With r²SCAN, we obtain for intermetallic MgYCu [Pbcm, orthorhombic] a lattice constant a of 5.437 Å, a lattice constant b of 8.248 Å and a lattice constant c of 5.682 Å.